{"formula": "Bi5TiLi11", "sg": "Cm, No. 8", "xc": "r2SCAN meta-GGA", "ε_inf": 11.87, "frequency of the lowest Γ-point optical mode [cm-1]": 46, "top of the phonon spectrum at Γ with the LO–TO correction applied [cm-1]": 392, "average frequency ω_avg of the polar lattice vibrations [cm-1]": 118}
{"formula": "In2BaTe4", "sg": "Cccm, No. 66", "case": "(010) surface", "xc": "r2SCAN meta-GGA", "surface energy per unit area [J/m^2]": 0.31}
{"formula": "InAu4Sb3", "sg": "Cmmm, No. 65", "xc": "r2SCAN+rVV10, from the Fermi surface", "mean intraband plasma frequency [eV]": 7.58}
{"formula": "Ag2Cl3", "sg": "R-3c, No. 167", "xc": "r2SCAN+rVV10", "maximum local magnetic moment [μB]": 0.23, "volume magnetization μ0M [T]": 0.10, "magnitude of the spin polarisation of the Fermi-level density of states [%]": 57, "ferromagnetic stabilization energy relative to the lowest competing magnetic order [meV per magnetic atom]": 9}
{"formula": "Al9Fe3Ca", "sg": "C2/m, No. 12", "xc": "r2SCAN meta-GGA", "rigidity modulus [GPa]": 76, "tensile modulus [GPa]": 183}
{"formula": "AlNi6W", "sg": "P4/mmm, No. 123", "case": "(111) surface, no spin", "xc": "r2SCAN meta-GGA", "WF [eV]": 4.82}
{"formula": "TaTiGdO6", "sg": "P312, No. 149", "xc": "r2SCAN+U", "formation energy from the elements [eV per atom]": -3.48}
{"formula": "Y3O4Br", "sg": "Cmcm, No. 63", "xc": "HSE06 hybrid DFT", "computed minimum vertical gap between the valence and conduction bands [eV]": 5.78, "computed electronic band gap Eg with SOC included [eV]": 5.77}
{"formula": "α-HgS", "xc": "r2SCAN+rVV10", "formation energy from the elements [eV per atom]": -0.24, "experiment": "formation enthalpy = -58.2 kJ/mol, or -0.302 eV/atom (298 K, red form)"}
{"formula": "SnMg2SiAs4", "sg": "I-4, No. 82", "xc": "DD-r2SCANH with spin-orbit coupling", "computed E_gap [eV]": 1.98}
{"formula": "Cr2MgO4", "sg": "Fd-3m, No. 227", "xc": "r2SCAN meta-GGA", "net magnetization [μ_B/atom]": 0.00}
{"formula": "Ti3C2P", "sg": "P63/mmc, No. 194", "xc": "r2SCAN meta-GGA", "compression modulus [GPa]": 215}